formula & space group & case & method & remark & result \\
\hline
TaN & P-62m & Br migration by the interstitial mechanism, at rest Br takes a site of N and pushes that atom out, in the fastest direction, along [001], under 1 bar of Br2, as if the solution stayed dilute and no compound formed & PBEsol + harmonic transition-state theory on rescaled r²SCAN geometries and vibrations & not checked against measurements; the small cell strains the interstitial, raising its energy; the small cell strains the saddle, raising its energy; one saddle of the network is mostly a move of host atoms, with an assumed prefactor; a lower path may have been missed & base-10 logarithm of the permeability in atoms per meter per second at 100 °C -148.3; base-10 logarithm of the permeability in atoms per meter per second at 400 °C -74.4; base-10 logarithm of the permeability in atoms per meter per second at 800 °C -40.2 \\
beta-Si$_{3}$N$_{4}$ & - & germanium replacing silicon neighboring titanium replacing silicon, charge 0, atom: Ge with 4 N at 1.82 to 1.83 Å, part of the defect & HSE06 ΔSCF on r²SCAN geometries & such values missed their lab check & Ge 2p core-level shift with respect to Ge_Si in the 0 charge state -0.05 eV \\
amorphous HfO$_{2}$ with a surface fluorine density of 6.7 nm⁻² & - & Si atom (bonded to H and 3 C) of intact adsorbed SiHMe3, coverage 0.84 per nm² & HSE06 ΔSCF on r²SCAN+rVV10 geometries & its lab check passed, but had no case like this; one small patch, and a learned potential made the glass; the surface is metastable, as it has a lower form & Si 2p3/2 BE (vs. E$_{vac}$ of the adsorbate-free surface, one-point calibration to experiment) 106.42 eV \\
Rh(CH$_{2}$CHCH$_{2}$)(CO)$_{2}$* → Rh(CO)$_{2}$* + CH$_{2}$CHCH$_{2}$* on Rh(111) precovered with 9.9 H atoms/nm² & - & 1.01 nm² cell & rev-vdW-DF2 & this method missed its lab check on clean surfaces' barriers; the barrier may be too high, as the path starts above the reactants' lowest state & activation energy from the adsorbed reactant 1.61 eV; apparent activation energy relative to the gas-phase reactant -1.42 eV; difference in gas-referenced transition-state energy between the covered and clean surfaces (covered − clean) 1.31 eV \\
NbN & P$\bar{6}$m2, no. 187 & Ga impurity, rich limits set by the pure elements or spontaneous vacancies, ignoring other compounds & PBEsol on r²SCAN geometries & not checked against measurements & activation energy for interstitial diffusion at equilibrium under Nb-rich conditions, referenced to the most stable site 7.76 eV; activation energy for interstitial diffusion at equilibrium under N-rich conditions, referenced to the most stable site 10.42 eV \\
reaction Co(tmeda)Cl2* → Co(CH3N(CH2)CH2CH2N(CH3)CH3)Cl2* + H* on Si-terminated CoSi2(111) precovered with 5.4 CH3 per nm² & - & 1.49 nm² cell, tmeda: tetramethylethylenediamine & rev-vdW-DF2 & this method missed its lab check on clean surfaces' barriers; the surface itself rearranges; any barrier to entering the layer is left out & apparent activation energy relative to the gas-phase reactant -0.70 eV \\
wurtzite GaN & P63mc & Sc on Ga's site next to interstitial F, net spin 0 μB at charge +1 and 1 μB at charge 0 & HISS & the same atoms are lower as another defect; a lower electronic state was found; one charge is never the lowest (negative U); such values missed their lab check & ΔE$_{rel}$ at q = +1, initial geometry q = 0 2.05 eV \\
F⁻-induced Ge–O bond scission in the SiGe model cluster GeH(SiH$_{3}$)$_{2}$-OH in water & - & 3 further explicit waters, etchant at 1 mol/L, associative path & ωB97M-V/C-PCM//B3LYP-D4 & this method missed its lab check & free energy of the pre-reaction complex with respect to the isolated reactants at 25 °C 25.5 kJ/mol; Gibbs free energy change for forming the intermediate adduct from the separated reactants at 25 °C 35.0 kJ/mol; ΔG(separated reactants → product complex) at 25 °C 84.3 kJ/mol \\
W substituting for Al at the coincidence interface of Al3Sc(111) with Ti(0001) & - & most stable site, one solute atom per 0.87 nm², matched at 1:4 surface cells, rotated by 0°, Ti strained by -1.6% and -1.6% & DFT (r2SCAN) & an idealized interface, with no sites tried inside the Ti & shortest W–Ti interatomic distance involving the solute 2.73 Å; shortest W–Al interatomic distance involving the solute 2.80 Å; shortest W–Sc interatomic distance involving the solute 2.92 Å; Hirshfeld spin moment of the W solute 0.00 μB; Voronoi volume V$_{V}$ of solute W 16.6 Å^3 \\
GaAs & F$\bar{4}$3m, no. 216 & ordered alloy with selenium at a site fraction x = 1/8 on the arsenic sublattice, neutral Ga8As7Se cell of symmetry F-43m, in tension along [111], other stresses relaxed & DFT (r2SCAN) & on a coarse k-mesh that may miss the band edges & bandgap between the highest occupied and lowest unoccupied states at the maximum of the r2SCAN stress–strain curve (zero if the guest species contributes free carriers) 0.00 eV \\
wurtzite GaN with Lu on 33.3% of the cation sites & - & (0001) film at +3% biaxial strain, one quasi-random Ga32Lu16N48 cell, lowest unconstrained path found for polarization reversal in 48 formula units & DFT (LDA) & not checked against measurements & polarization switching barrier 62.9 meV per formula unit \\
the reaction HCOOH* → CHOH* + O* on Ru(0001) precovered with 1.9 (Cp) per nm² & - & 1.59 nm² cell & RPBE//rev-vdW-DF2 & an adsorbed state may be short-lived & activation energy of the reverse reaction from the separately adsorbed products 1.11 eV \\
aqueous cleavage of the Si-N bond of SiCl(OH)2-NHSiH3 (a cluster model of nitride with leftover Cl) by HF with H3PO4 & - & 3 further explicit waters, etchant at 1 mol/L, its parts already together, an alternative to the lowest path found, associative path & LC-ωPBE-D3(BJ)/SMD//B3LYP-D4 & this method missed its lab check; ωB97M-V's Si-N barriers are far below those from measured etch rates & Gibbs free energy of activation ΔG‡ at 25 °C for the greatest climb from the reactants or any previously reached minimum 50.5 kJ/mol \\
elementary step IrF$_{6}$* + * → IrF$_{5}$* + F* on Ir(100) & - & - & harmonic transition-state theory on RPBE//rev-vdW-DF2 & - & log10 k$_{fwd}$ (s⁻¹) at 200 °C 12.5; log10 k$_{fwd}$ (s⁻¹) at 300 °C 12.5; log10 k$_{fwd}$ (s⁻¹) at 400 °C 12.6; log10 of the reverse rate constant in s⁻¹ at 300 °C, per site at unit coverages 1.6; log10 of the reactive sticking coefficient at 300 °C 0.0 \\
hydroxylated α-Al2O3(1-102), with 4.1 terminal OH and 4.1 bridging OH per nm² & - & ordered monolayer of the silanetriol C10H7F17O3Si (O-H* + R-Si(OH)3 → O-Si(OH)2R* + H2O, R = 1H,1H,2H,2H-perfluorodecyl), 2.74 molecules per nm², 2 per cell & optB88-vdW on rev-vdW-DF2 geometries & not checked against measurements; the silanes aren't cross-linked & reaction energy per molecule relative to the uncoated surface and gas-phase molecules (negative = favorable) -3.03 eV \\
amorphous InGaZnO$_{4}$ with a low mass density of 5.53 g cm⁻³ & - & Ga atom (neighbours O at 1.82, 1.84 and 1.96 Å; nearest metal Zn at 2.72 Å; 1.62 Å from the defect) with the most spin in its sphere at an O vacancy with one H 2.3 Å away (charge 0; as H on metal; the missing O was bonded to 1 Ga and 2 Zn; the metals nearest to the vacant site are Ga at 1.6 Å, Zn at 2.0 Å, Zn at 2.7 Å, Ga at 3.0 Å and Ga at 3.7 Å) & LAK on r²SCAN geometries & a learned potential made the glass; the structure isn't a minimum in HSE06; it may ionize in a larger cell; this form is never the stable one in HSE06 & atomic s spin population ρ$_{s}$ in the PAW sphere 0.130 electrons; p-electron spin moment of the atom within its PAW sphere 0.111 electrons; d component of the site-projected spin magnetisation (PAW sphere) 0.002 electrons \\
SiH$_{2}$I$_{2}$* → SiHI$_{2}$* + H* on Cl-precovered, Si-terminated tetragonal MoSi$_{2}$(112) (8.1 Cl/nm²) & - & 1.24 nm² cell & r²SCAN+rVV10//rev-vdW-DF2 & the same calculation in rev-vdW-DF2 missed its lab check on clean surfaces' barriers; the layer has a lower arrangement that the search missed; the surface itself rearranges; the layer rearranges into a higher form than its reference, and a lower one may exist; may include a further rebuilding of the surface; the clean surface was searched harder than the layer; it binds differently on the clean surface & difference in gas-referenced transition-state energy between the covered and clean surfaces (covered − clean) 2.25 eV \\
HfAl & Cmcm & interstitial N next to a vacancy of Hf & DFT (r2SCAN) & not checked against measurements; a lower pair with a displaced host atom isn't counted; only metastable, as the same atoms are lower as a pair & formation energy relative to the most stable N site in the extreme Hf-rich limit, where a native defect has zero formation energy 3.71 eV; formation energy relative to the most stable N site in the extreme Al-rich limit, where a native defect has zero formation energy 2.38 eV; ΔE$_{f}$ relative to the most stable N site (midpoint chemical potentials) 3.04 eV \\
Al3Sc & Pm-3m & randomly placed Re atoms on Al sites, 2.9 per 100 lattice sites, or 4% of the Al sites & DFT (PBEsol) & - & typical Re–Re nearest-neighbor distance 5.15 Å; typical nearest-neighbor distance from Re to Sc 2.86 Å; typical nearest-neighbor distance from Re to Al 2.75 Å; typical Sc–Sc nearest-neighbor distance 4.05 Å; typical nearest-neighbor distance from Sc to Al 2.86 Å; typical Al–Al nearest-neighbor distance 2.86 Å \\
amorphous SiO2 with 4.1 Si-CH3 per nm² & - & recoil ejection of Si(CH3) from the surface, kick along the outward normal to the group Si(CH3) as a whole, which has 3 Si-O bonds to the surface and whose Si lies 2.25 Å below the highest atom, 1.45 nm² cell at 0 K, one trajectory after a recoil of 30.63 eV, the departing fragment being the kicked atoms with any ligands that hung on them, less any that have broken away & r²SCAN molecular dynamics & a learned potential made the glass & total on-site magnetic moment of the departing fragment's atoms at 4.61 fs 0.00 μB; total on-site magnetic moment of the departing fragment's atoms at 9.22 fs 0.00 μB; total on-site magnetic moment of the departing fragment's atoms at 13.86 fs 0.00 μB; total on-site magnetic moment of the departing fragment's atoms at 19.49 fs 0.26 μB; total on-site magnetic moment of the departing fragment's atoms at 25.76 fs 0.39 μB; total on-site magnetic moment of the departing fragment's atoms at 33.51 fs 0.44 μB \\
reaction of VCl$_{4}$ with CH$_{3}$OH to form V(CH$_{3}$O)Cl$_{3}$ and HCl in the gas phase & - & - & ωB97X-D3(BJ) & - & r(V–Cl) of the reacting bond in the first reactant 2.12 Å; Mayer bond order of the reacting V-Cl bond in the first reactant 1.20; Hirshfeld stockholder charge of the first reactant's vanadium atom 0.34 e; second reactant's reacting H–O bond length 0.96 Å; H-O Mayer BO (reacting bond, reactant 2) 0.98 \\
amorphous Ga-Zn oxide (Ga:Zn = 1:1) & - & Zn atom (with a share of the trapped electrons; neighbours O at 1.89, 1.93 and 2.18 Å; nearest metal Ga at 2.40 Å; 4.86 Å from the defect) at interstitial H (charge -1; as a hydroxyl; nearest metals Zn at 2.4 Å, Ga at 2.4 Å, Zn at 2.4 Å, Zn at 2.6 Å and Ga at 3.2 Å) & HSE06 on r²SCAN geometries & such values missed their lab check; a learned potential made the glass; metals trap two of the electrons; includes a lasting rearrangement of the glass & ⁶⁷Zn NQCC (C_Q) 29.2 MHz; electric-field-gradient (EFG) asymmetry η 0.41 \\
AsH$_{3}$ adsorbed on fluorinated anatase TiO$_{2}$(101), with 5.2 terminal F and 5.2 bridging F per nm² & - & coverage 0.86 per nm², intact & HSE06-D3//r²SCAN+rVV10 & not checked against measurements & adsorption energy E$_{ads}$ (negative = exothermic) -0.31 eV \\
reaction Ni(tmeda)Cl2* → Ni(CH3N(CH2)CH2CH2N(CH3)CH3)Cl2* + H* on Ni/Si-terminated NiSi(111) precovered with 3.9 I per nm² & - & 1.54 nm² cell, tmeda: tetramethylethylenediamine & optB88-vdW//rev-vdW-DF2 & the same calculation in rev-vdW-DF2 missed its lab check on clean surfaces' barriers; the barrier may be too high, as the path starts above the reactants' lowest state; the barrier may be too low, as DFT didn't follow the whole path; it binds differently on the clean surface & difference in gas-referenced transition-state energy between the covered and clean surfaces (covered − clean) 0.76 eV \\
α-Ga$_{2}$O$_{3}$ in space group R-3c with Mo on 1.56% of its Ga sites, N(Mo) = 6.5×10²⁰ cm⁻³ & - & periodic array of neutral dopants, at the undoped r2SCAN lattice, no spin-orbit coupling & LAK on r²SCAN geometries & not checked against measurements & theoretical center of gravity of the majority-spin in-gap impurity band relative to the valence-band maximum 2.67 eV; theoretical lower edge of the majority-spin in-gap impurity band relative to the VBM 2.63 eV; theoretical E$_{top}$ − E$_{VBM}$ of the majority-spin in-gap impurity band 2.75 eV; degree of filling of the spin-majority impurity band in the forbidden gap 100 %; Mo contribution to the majority-spin impurity band in the band gap 79 %; total projected weight on Mo's neighbors of the in-gap impurity states in the majority spin channel 13 % \\
MgO & Fm$\bar{3}$m, no. 225 & scandium replacing magnesium neighboring scandium replacing magnesium, charge 0, spin 1, about D2h symmetry, nucleus: O with 5 Mg at 2.06 to 2.13 Å and 1 Sc at 2.17 Å, 2.17 Å from the atom with the most spin, mean of 4 alike & DD-PBE0 on HSE06 geometries & - & a$_{iso}$(¹⁷O) -2.88 MHz; uniaxial hyperfine constant b of the oxygen-17 nucleus (A∥ = a + 2b) -1.51 MHz; oxygen-17 quadrupole coupling constant (QCC) -0.66 MHz; spin density integrated over the atom's Voronoi cell 0.032 electrons \\
the gas-phase dissociation C5Me5H → C5Me5 + H & - & parent molecule: pentamethylcyclopentadiene & CCSD(T)//ωB97X-D3(BJ) & not checked against measurements & bond cleavage energy at 0 K 3.38 eV \\
an N vacancy near the interface of Si3N4 on GaN(1-100) & - & 4.4 Å into the GaN from interface 2, at a site bonded to 4 Ga & TASK & one site in one model; the same calculation in HSE06 missed its lab check & effective U for charge state 0 0.06 eV \\
single Co adatom on monolayer h-BN under 3% of biaxial tension & - & - & r²SCAN+rVV10 & this method missed its lab check on barriers & lowest hopping diffusion barrier 0.152 eV \\
amorphous In-Zn oxide (In:Zn = 1:5) & - & O atom (bonded to 4 Zn; 2.60 Å from the defect) at interstitial H (charge -1; as a hydroxyl; nearest metals Zn at 2.4 Å, Zn at 2.4 Å, Zn at 2.5 Å, Zn at 2.6 Å and Zn at 2.6 Å) & LAK on r²SCAN geometries & such values missed their lab check; a learned potential made the glass; it may ionize in a larger cell; metals trap two of the electrons, and in HSE06 such forms are almost never as stable as charge +1; includes a lasting rearrangement of the glass & ¹⁷O C_Q 2.44 MHz \\
vacancy on an O site with F incorporated, near the interface of Al$_{2}$O$_{3}$ on GaAs(001) with Ga termination & - & 0.1 Å into the amorphous Al2O3 from interface 1, the upper cation-terminated (001) face of GaAs against Al2O3 & TASK & one site in one model; one charge is only metastable; the same calculation in HSE06 missed its lab check & Fermi level position above the GaAs VBM where the stable charge state changes between +1 and 0 1.83 eV \\
wurtzite CdS (P63mc) with an Cl-for-S substitution level of 2.78%, 5.5×10²⁰ per cm³ & - & periodic array of neutral dopants, at the undoped r2SCAN+rVV10 lattice, no spin-orbit coupling & LAK on r²SCAN geometries & not checked against measurements & Fermi energy measured from the bottom of the conduction band in the dopant-free host with as many added electrons and a uniform neutralizing background 0.887 eV \\